one-shot HSE06 on r2SCAN+rVV10 orbitals and geometries predicts that a freestanding anatase (I41/amd) TiO₂ (101) slab with 6 cation layers (2×1 cell, bare, 1 Zn and 1 V_O per 39 Å² cell with Zn substituted for Ti, dopants in the outermost cation layer) (remark: the same calculation in r2SCAN+rVV10 missed its lab check) has a segregation energy relative to the film centre, negative if favourable of -1.008 eV per Zn.